First-principles data

Task: estimate the PBE+U+D3(BJ) result for the tungsten molybdenum oxide WMoO₄ (P6̄m2).
Answer: bulk modulus B_0 105 GPa